First-principles data

Calculations on the 57Fe Mössbauer resonance in C₁₁H₈Fe₂O₇S₂ in P1̄, no. 2 with r2SCAN+rVV10 yield a mean isomer shift against α-iron of -0.20 mm/s.
Calculations on the 57Fe Mössbauer resonance in C₁₀H₄Fe₂O₇S in P1̄, no. 2 with r2SCAN+rVV10 yield a mean isomer shift against α-iron of -0.22 mm/s.
Calculations on the 57Fe Mössbauer spectrum of FeC3O3S in P-1 with r2SCAN+rVV10 yield a mean isomer shift against α-iron of -0.19 mm/s.
With r2SCAN+rVV10, we obtain for the 57Fe Mössbauer spectrum of RbFeHfTe3 in P-1 a mean isomer shift against α-iron of 0.59 mm/s.
With r2SCAN, we obtain for the 57Fe Mössbauer resonance in FeAsP in P2/m, no. 10 a mean isomer shift against α-iron of 0.16 mm/s.
Calculations on the 57Fe Mössbauer resonance in Fe₂SeS₃ in Pm, no. 6 with r2SCAN yield a mean isomer shift against α-iron of 0.29 mm/s.
Calculations on the 57Fe Mössbauer spectrum of Fe6AlSi5 in Immm with r2SCAN yield a mean isomer shift against α-iron of 0.19 mm/s.
With r2SCAN+rVV10, we obtain for the 57Fe Mössbauer resonance in C₁₂H₁₃Fe₂NO₆S₂ in P1̄, no. 2 a mean isomer shift against α-iron of -0.21 mm/s.
With r2SCAN, we obtain for the 57Fe Mössbauer resonance in Ti₂WFe₅B₂ in P4/mbm, no. 127 a mean isomer shift against α-iron of -0.16 mm/s.
Calculations on the 57Fe Mössbauer resonance in Ti₄Fe₈GeSi₃ in R3̄m, no. 166 with r2SCAN yield a mean isomer shift against α-iron of 0.14 mm/s.
With r2SCAN, we obtain for the 57Fe Mössbauer resonance in Ti₅Fe₆Al in Immm, no. 71 a mean isomer shift against α-iron of -0.19 mm/s.
Calculations on the 57Fe Mössbauer resonance in C₁₄H₈BrFe₂NO₆S₂ in P1̄, no. 2 with r2SCAN+rVV10 yield a mean isomer shift against α-iron of -0.20 mm/s.